* surface reaction CHCCHCCH_ads → CHCCHCC_ads + H_ads on CoAl(110), Al/Co termination: RPBE//rev-vdW-DF2 transition-state energy relative to the adsorbed reactant 0.88 eV
* MoHO2F* + H* → MoO2F* + H2* on Mo(110): harmonic transition-state theory on rev-vdW-DF2 (remark: this method missed its lab check on barriers; only an estimate, as no saddle converged) log10 k_fwd (s⁻¹ per site, unit coverages) at 200 °C -3.5, log10 k_fwd (s⁻¹ per site, unit coverages) at 300 °C -0.4, log10 k_fwd (s⁻¹ per site, unit coverages) at 400 °C 1.8, lg(k_rev/s⁻¹) at 300 °C, site-normalised, unit coverages 5.8
* MoPt2 [Immm], (110) top surface, current along [1-11], single crystal with fully diffuse surfaces: PBEsol + a Boltzmann size-effect model (remark: not checked against measurements; its bulk resistivity comes from a calculation that missed its lab check; the lattice has imaginary phonons at 295 K in one or more functionals) resistivity at 295 K for a film thickness of 5 nm 38.2 μΩ-cm, resistivity at 295 K for a film thickness of 10 nm 30.2 μΩ-cm, resistivity at 295 K for a film thickness of 20 nm 26.1 μΩ-cm
* TiN [Fm-3m], vacancy-assisted Ru migration, on Ti's site, paired with a vacancy of Ti: PBEsol on r²SCAN geometries (remark: not checked against measurements; activation energies built on it missed their lab check) Em (3D) 3.72 eV, highest saddle-point energy for solute jumps, relative to the most stable solute–vacancy pair 3.24 eV
* gaseous Hf(O)H, name: hydridooxohafnium: ωB97X-D3(BJ) Hirshfeld partial charge on hafnium 0.67 e, Hirshfeld partial charge on oxygen -0.49 e, Hirshfeld partial charge on hydrogen -0.18 e, Hirshfeld atomic spin population of hafnium 0.96, Hirshfeld atomic spin population of oxygen 0.00, Hirshfeld atomic spin population of hydrogen 0.04
* gaseous Fe(C4H6), name: (butadiene)iron: binary-encounter-Bethe (BEB) theory on Hartree-Fock orbitals with an ωB97M-V threshold (remark: not checked against measurements; its ionization threshold is unsure; Hartree-Fock's electronic state may differ from DFT's) σ_max (total electron-impact ionization) 13.0 Å², electron impact energy at maximum σ_ion 72 eV
* aqueous species Hg(C2H3N3)(H2O)5²⁺, octahedral, singlet, ligand bound by 1 ring N, protonated at ring N; ligand, in any protonation state: 1,2,4-triazole: ωB97M-V/SMD//B3LYP-D4 with 12 explicit outer waters total outer-water charge (IAO) 0.43 e
* amorphous multicomponent oxide with In, Ga and Zn cations in a mole ratio of 1:3:6, O atom (bonded to 3 Ga; 3.25 Å from the defect) at an O vacancy (charge +2; the missing O was bonded to 1 Ga and 3 Zn; nearest metals Zn at 2.2 Å, Ga at 2.5 Å, Zn at 2.6 Å, Zn at 2.7 Å and Zn at 3.4 Å): r²SCAN (remark: such values missed their lab check; a learned potential made the glass; the sign means little, as η is near 1) ¹⁷O C_Q 5.78 MHz, EFG asymmetry parameter η 0.90